Calculated properties

Compound	Case	Functional	Remark	log₁₀ of the net reaction rate per surface site (s⁻¹) at 150 °C, side reactions ignored	log₁₀ of the net reaction rate per surface site (s⁻¹) at 250 °C, side reactions ignored	log₁₀ of the net reaction rate per surface site (s⁻¹) at 350 °C, side reactions ignored
amorphous SiO2 with 4.1 OH per nm²	reaction [C11H19O2]* + Ru(EtCp)2 → EtCp* + [C11H19O2]Ru(EtCp)* (Ru(EtCp)2 = bis(ethylcyclopentadienyl)ruthenium) at a full inhibitor layer of 2,2,6,6-tetramethyl-3,5-heptanedione (enol) (bound by Hthd + OH* → C11H19O2* + H2O; 1.4 per nm²), less one molecule per cell,, 1.45 nm² cell, gas at 10 Pa	transition-state theory on HSE06-D3(BJ)//r2SCAN+rVV10	not checked against measurements; from a constrained structure, not a true saddle; one patch of a glass that a learned potential made; the final products' energy is unknown; the slab has a lower form; with estimated vibrations	-71.3	-57.9	-48.8